Simulation summary

CaNi2In2(1 0 0) (I4/mmm), 8.6 Å slab; HSE06 hybrid DFT; calculated band gap: 0.0 eV
SrS3 (P-421m), (100) surface, 10.0 Å film; evGW0@PBEsol; calculated band gap: 3.3 eV
Hf2Si (dihafnium silicide), (100) thin film, ≈10 Å thick, Hf → Zr substitution at the outermost Hf sites; vdW-DF3-opt2; calculated band gap: 0.0 eV
Ag2Se (disilver selenide) (Pnma), (0 1 0) surface plane, 7.2 Å slab; HISS+SOC; calculated band gap: 1.0 eV; vs measured: bulk Ag2Se (β, orthorhombic, P212121): band gap 0.15 eV (bulk)
Y4RuPt3 (P4/mmm); r2SCAN meta-GGA; calculated band gap: 0.0 eV
Mo2Ru3Ni(11-20) (P-6m2), 8.2 Å slab; optPBE-vdW; calculated band gap: 0.0 eV
Ba2PbZr3O9 (C2); HSE06 hybrid DFT; calculated band gap: 4.8 eV
BeZn3SeTe3 (Cm); r2SCAN meta-GGA; calculated band gap: 1.6 eV